Calculated properties

When tetragonal CuZnMnGaO₄ (I4̄) is calculated with r2SCAN+U (remark: the magnetic order is undecided), the magnetic moment per atom is 0.62 μ_B/atom.